formula & system & theory & r(Se-N) [Å] & r(Se-O) [Å] & nitrogen–selenium–oxygen angle [degrees] \\
\hline
gaseous Se(NH2)(OtBu) & name: amido(tert-butoxo)selenium & ωB97X-D3(BJ) & 1.802 & 1.794 & 104 \\